Simulation summary

AgScS2 (P-3m1, No. 164), (10-11) face, top layer half a plane of Ag, then S, from the bulk band edges by hybrid DFT (HSE06) -> ionization potential (IP) 6.04 eV